First-principles data

Task: estimate the SevenNet-l3i5 (machine-learned potential) result for Na₃Sc₃Ga₂N₆ (P6̄).
Answer: V/N 13.8 Å3/atom

Task: estimate the PBEsol result for V5Ta (P-62m).
Answer: V/N 14.2 Å3/atom